Calculated properties

erbium ultraphosphate (Pnma, orthorhombic); r2SCAN; ρ 3.69 g/cc; energy above the lowest-energy combination of other phases -15 meV/atom